Simulation summary

Within DD-RSH-CAM, an Oᵢ center in α-AlF₃ in R3̄c (remark: a lower state may be missing; a charge may not be stable; the host's gap may be too wide; this method missed its lab check) is found to have a (0/-1) acceptor level above the valence band of 9.52 eV and a (0/-1) acceptor level below the conduction band of 6.01 eV.

Within DD-r2SCAN, the Ga_As-v_As complex in ZB AsGa (total magnetic moment 1 μB for q = -2 and 0 μB for q = -3, metastable configuration at q = -2) (remark: one charge is never the lowest (negative U); the same atoms are lower as another defect) is found to have a (-2/-3) triple acceptor level above the valence band of 0.97 eV and a (-2/-3) triple acceptor level below the conduction band of 0.38 eV.

A C_O center in rutile O₂Sn (total magnetic moment 1 μB for q = +5 and 0 μB for q = +4, metastable configuration at q = +4) was studied in DD-r2SCAN (remark: it has rearranged away from the named sites; one charge is never the lowest (negative U); the same atoms are lower as another defect; an unsure charge correction), where its (+5/+4) transition level above the valence band equals 1.94 eV and its (+5/+4) transition level below the conduction band equals 2.05 eV.

Within HSE06 on r2SCAN geometries, amorphous Si₂N₂O with one added Au atom (lowest-energy site per supercell, averaged over supercells) (remark: not checked against measurements; a learned potential made the glass) is found to have a (+1/-1) transition level above the valence band of 2.10 eV.

Within DD-r2SCAN, a Nb_Ga center in hexagonal GaN (ground-state structure at each charge state q) (remark: not checked against measurements) is found to have a (+2/+1) double donor level above the valence band of 2.53 eV, a rate of change with pressure of ET − EV for the (+2/+1) level of -3 meV/GPa and a pressure dependence of the (+2/+1) level depth below EC, d(EC − ET)/dP of 40 meV/GPa.

A B_O center in ordered Mg₀.₅Zn₀.₅O in Pmc2₁ (chemically ordered alloy, host site 2a with 2 Mg/2 Zn coordination, d_avg = 1.98 Å) was studied in r2SCAN with HSE06 band edges (remark: an unsure finite-size correction; the host's gap may be too narrow; the carriers probably lie mostly on the host's atoms), where its (+5/+3) transition level above the valence band equals 1.44 eV and its (+5/+3) transition level below the conduction band equals 2.42 eV.

Within HSE, Sr on Al's site in luzonite Ga3AlAs4 in P-43m (an ordered alloy) (remark: not converged with the cell's size; a lower state may be missing; a charge may not be stable; not checked against measurements) is found to have a (+1/0) donor level above the valence band of 0.04 eV and a (+1/0) donor level below the conduction band of 1.63 eV.

Within HSE, a v_Ga center in 3C-GaP (total spin moment of 1 μB in the -2 charge state and 0 μB in the -3 charge state) is found to have a (-2/-3) triple acceptor level above the valence band of 1.12 eV and a (-2/-3) triple acceptor level below the conduction band of 1.14 eV.

A Cl_N center in wurtzite AlN in P6₃mc (total magnetic moment 1 μB for q = +1 and 0 μB for q = 0, metastable configuration at q = 0) was studied in r²SCAN (remark: this method missed its lab check), where its (+1/0) donor level above the valence band equals 4.69 eV and its (+1/0) donor level below the conduction band equals 0.21 eV.

A B atom occupying a Si lattice site adjacent to a vanadium atom occupying a Si lattice site in 4H-CSi in P6₃mc (ground-state structure at each charge state q) was studied in DD-r2SCAN (remark: not checked against measurements), where its (0/-1) acceptor level above the valence band equals 1.68 eV, its rate of change with pressure of ET − EV for the (0/-1) level equals 13 meV/GPa and its pressure dependence of the (0/-1) level depth below EC, d(EC − ET)/dP equals -10 meV/GPa.

A Ptᵢ center in corundum (Al₂O₃) (total spin moment of 0 μB in the +2 charge state and 1 μB in the +1 charge state) was studied in r²SCAN (remark: this method missed its lab check), where its (+2/+1) double donor level above the valence band equals 2.96 eV and its (+2/+1) double donor level below the conduction band equals 4.19 eV.

An Oᵢ center in sphalerite-type CdTe was studied in DD-RSH-CAM (remark: a lower state may be missing; spin-orbit coupling matters here, and is left out; this method missed its lab check), where its (0/-2) transition level above the valence band equals 1.52 eV and its (0/-2) transition level below the conduction band equals 0.44 eV.

Within G₀W₀@r2SCAN + r2SCAN relaxation energies, Bi on the Al site in Al8 As7 Sb1 in F4̄3m (ordered alloy, 16e site, CN = 4 (As), mean bond 2.48 Å) (remark: spin-orbit coupling matters here, and is left out; not converged with the cell's size; not checked against measurements) is found to have a (+1/0) donor level above the valence band of 0.82 eV.

Within HISS, an Al_Hf center in HfO₂ in Pca2₁ (total spin moment of 2 μB in the +1 charge state and 1 μB in the 0 charge state) (remark: the same atoms are lower as another defect; the host itself traps this carrier about as well; this method missed its lab check) is found to have a (+1/0) donor level above the valence band of 1.01 eV and a (+1/0) donor level below the conduction band of 5.96 eV.

Within DD-RSH-CAM, a vanadium atom occupying an Y lattice site in rhombohedral FOY (remark: less sure for a partly filled d or f shell; a charge may not be stable; the carriers may be the host's own; the host's gap may be too wide; this method missed its lab check) is found to have a (-1/-2) double acceptor level above the valence band of 7.52 eV, a (-1/-2) double acceptor level below the conduction band of 1.00 eV, a (-2/-3) triple acceptor level above the valence band of 7.74 eV and a (-2/-3) triple acceptor level below the conduction band of 0.79 eV.

Within r2SCAN with HSE06 band edges, a Ce_Dy center in Dy₂O₃ in Ia3̄ (8a site, CN = 6 (O), d_avg = 2.28 Å) (remark: less sure for a partly filled d or f shell; a charge may not be stable; the host's gap may be too narrow; not checked against measurements) is found to have a (0/-1) acceptor level above the valence band of 5.34 eV and a (0/-1) acceptor level below the conduction band of 0.11 eV.